At the DFT (PBEsol) level, CsKCaH4 (space group I4mm) shows a volume of 20.8 Å³/atom.

According to r2SCAN meta-GGA, TaZr2TiN2 (space group Amm2) has a density of 8.416 g/cm³, a mean distance to the nearest neighbour of 2.152 Å, a lattice constant a of 3.172 Å, a lattice constant b of 7.713 Å, a lattice constant c of 7.086 Å and a mean distance from the Ta site to its 3 nearest neighbours of 2.167 Å.

At the PET-OMat-S (machine-learned potential) level, Sc4RuAg3 (space group P4/mmm) shows a bulk modulus of 89 GPa.

According to r²SCAN50, B5N2P2As (space group I-4m2) has a theoretical smallest direct gap of 3.479 eV.

According to r2SCAN meta-GGA, CsPbInCl6 (space group P312) (-2.4% uniaxial strain along [11-20]) has a volume of 37.2 Å³/atom.

At the HSE06 hybrid DFT level, Cs2Cd2SnTe4 (space group C2/m) shows an energy of formation of -0.77 eV/atom.

At the TM level, Mg5Se2Te3 (space group I-4m2) (+0.8% strain applied along the [001] axis) shows a theoretical band gap of 2.49 eV.

At the AK13 level, Ba2AgP (space group R3m) shows a mean electron mass of 0.67 m_e.

According to DFT (PBEsol), Cu2CdGeTe4 (space group I-42m) ([001] axis strained by +1.6%, remaining dimensions unchanged) has a lowest optical phonon at the zone centre (negative if imaginary) of 43.65 cm⁻¹.

At the r²SCAN-L level, PtMn3B2 (space group Fmm2) shows a net moment of 1.37 μB/atom.

At the DFT (PBEsol) level, Hf3TiSn8 (space group P422) shows an energy of formation of -0.23 eV/atom.

At the HSE06 hybrid DFT level, NiRhCu8 (space group P2/m) shows an energy of formation of 0.02 eV/atom.

According to r2SCAN meta-GGA, Cd2HgZnS4 (space group R3m) has an energy of formation of -0.69 eV/atom.

At the DFT-LDA level, Hf2SnS4Se2 (space group Cm) shows an energy of mixing from Sn3S4Se2 and Hf3S4Se2 in the Cm structure of 51.94 meV/atom.

According to r2SCAN meta-GGA, ScV3N4 (space group Cmmm) has a density of states within about 0.2 eV of the Fermi level of 0.635 states/eV per atom.

At the r2SCAN meta-GGA level, BaCu2Sn2 (space group C2/m) shows a theoretical band gap of 0.00 eV.